With r2SCAN meta-GGA, we obtain for warwickite-type MgScO(BO3) a conduction-band effective mass of 2.50 m_0.
Calculations on rhombohedral F6 V1 W1 in R-3, No. 148 with r²SCAN+U yield a conduction-band effective mass of 2.70 m_0.
Calculations on tetragonal F5 Na1 Nb1 O1 Rb2 in I4mm, No. 107 with r2SCAN meta-GGA yield a conduction-band effective mass of 20.00 m_0.
Calculations on rhombohedral La6 O12 Os1 in R-3, No. 148 with r2SCAN meta-GGA yield a conduction-band effective mass of 22.00 m_0.
With r²SCAN+rVV10, we obtain for monoclinic Bi3 Cl5 O10 Te4 in C2/m, No. 12 a conduction-band effective mass of 0.67 m_0.
Calculations on hydromagnesite (Mg5(CO3)4(OH)2·4H2O) with r²SCAN+rVV10 yield a conduction-band effective mass of 0.64 m_0.
With r²SCAN+rVV10, we obtain for C24H16Cl4Hg2N6 in P-1 a conduction-band effective mass of 4.70 m_0.
Calculations on monoclinic Ge2 Li1 O6 Sc1 in P21/c, No. 14 with r2SCAN meta-GGA yield a conduction-band effective mass of 0.55 m_0.
Calculations on monoclinic Am1 Eu2 O6 Ta1 in P21/c, No. 14 with r2SCAN meta-GGA yield a conduction-band effective mass of 16.00 m_0.
With r²SCAN+U, we obtain for Ca2VF8 in C2/m a conduction-band effective mass of 21.00 m_0.
Calculations on orthorhombic Cu3 S2 Se2 V1 in Cmm2, No. 35 with r2SCAN meta-GGA yield a conduction-band effective mass of 2.10 m_0.
With r²SCAN+rVV10, we obtain for orthorhombic Bi1 Cs5 O1 in Immm, No. 71 a conduction-band effective mass of 0.22 m_0.
With r²SCAN+rVV10, we obtain for monoclinic Cs2 Dy2 Hf1 S6 in C2/m, No. 12 a conduction-band effective mass of 0.64 m_0.
With r2SCAN meta-GGA, we obtain for orthorhombic Ba5 Ir2 O10 in C2221, No. 20 a conduction-band effective mass of 13.00 m_0.
With r²SCAN+rVV10, we obtain for monoclinic Ag1 Cl6 Re1 in C2/m, No. 12 a conduction-band effective mass of 11.00 m_0.
With r2SCAN meta-GGA, we obtain for Tl3BiPa2O9 in P-3m1 a conduction-band effective mass of 6.50 m_0.
With r2SCAN meta-GGA, we obtain for tetragonal magnesium titanium trioxide in I4/mcm, No. 140 a conduction-band effective mass of 0.87 m_0.
Calculations on monoclinic C18H24Br4I2S8 in C2/m, No. 12 with r²SCAN+rVV10 yield a conduction-band effective mass of 4.30 m_0.
With r²SCAN+rVV10, we obtain for β-digallium tetrabromide a conduction-band effective mass of 3.30 m_0.
Calculations on pyrochlore Y2Ge2O7 in Fd-3m with r2SCAN meta-GGA yield a conduction-band effective mass of 0.35 m_0.
With r²SCAN+rVV10, we obtain for orthorhombic molybdenum(IV) telluride in Cmce, No. 64 a conduction-band effective mass of 0.68 m_0.
With r²SCAN+rVV10, we obtain for trigonal Br4 Cl3 Se1 Y3 in P3m1, No. 156 a conduction-band effective mass of 1.30 m_0.
With r²SCAN+rVV10, we obtain for Cs2CdZrS4 in Fddd a conduction-band effective mass of 0.47 m_0.
Calculations on orthorhombic barium tellurite in Pnma, No. 62 with r2SCAN meta-GGA yield a conduction-band effective mass of 2.00 m_0.